Calculated properties

r²SCAN+rVV10 predicts that Sb2SeBr (R-3m) has a total magnetic moment per atom of 0.00 μB per atom.